crystal  symmetry  system  functional  result  lab value
ZnTi4N3  P6_3/mmc, no. 194  -  r2SCAN meta-GGA  ΔHf -1.55 eV per atom  -
Lu3ScO6  R-3  temperature: 300, grain: 20  Boltzmann equation in PET-MAD, on a structure that the potential relaxed and DFT didn't  ratio of coherences' conductivity κC to total lattice thermal conductivity at room temperature (Boltzmann equation, machine-learned force field) 3.40 %; fraction of the scattering of heat-carrying phonons arising from four-phonon (4ph) processes at room temperature in a Boltzmann transport calculation with a machine learning interatomic potential (MLIP) 3.0 %; mean free path above which phonons carry half of the heat at room temperature (Boltzmann transport, machine-learned potential) 120.9 nm; MLIP lattice thermal conductivity in the a direction at room temperature from the phonon BTE 12.10 W/(m·K); lattice thermal conductivity along the b axis at room temperature from the Boltzmann transport equation with a machine-learning potential 12.10 W/(m·K); κL,c(300 K) from MLIP + phonon BTE 10.49 W/(m·K)  -
Sr2NCl  R-3m, no. 166  -  BSE on r2SCAN  linear dichroism at the N 1s absorption edge 1.72 Mb; energy of the first N K-edge peak below the conduction band minimum (BSE) -1.1 eV  -
Ni3Tl2S2  R-3m  -  G0W0@r2SCAN  G0W0 quasiparticle lifetime of electrons 2 eV above the Fermi level 5.4 fs; electron IMFP at 2 eV (G0W0) 3.7 nm; electron IMFP at 5 eV (G0W0) 1.09 nm; G0W0 hole lifetime at 2 eV 1.9 fs; G0W0 hole inelastic mean free path at 2 eV 0.2 nm  -
Ag3Sn  I4/mmm, no. 139  -  r2SCAN meta-GGA  total magnetic moment per atom 0.00 μB/atom  -
Al5O6(BO3)  Cmc21  -  Boltzmann equation in r2SCAN  coherence fraction κC/(κP + κC) at room temperature from r2SCAN BTE calculations 7.64 %; max/min LTC anisotropy at room temperature (DFT-r2SCAN + BTE) 1.69; lattice contribution to the thermal conductivity along the least conducting axis at room temperature, calculated by solving the BTE with the r²SCAN functional 6.85 W/(m·K); average phonon linewidth-to-frequency ratio at room temperature from the Boltzmann transport equation with r2SCAN 1.15 %; directionally averaged lattice contribution to the thermal conductivity at room temperature (DFT, r2SCAN) 9.24 W/(m·K)  thermal conductivity = 4.96 W/(m K) (ceramic, 298 K, 99% dense)
ThTa2O7  Imma, no. 74  -  BSE on r2SCAN  linear dichroism at the O 1s absorption edge 1.58 Mb; energy of the first O K-edge peak below the conduction band minimum (BSE) 0.9 eV  -
Gd3GaS6  Cmc2_1, no. 36  -  r2SCAN meta-GGA  bulk modulus 67 GPa  -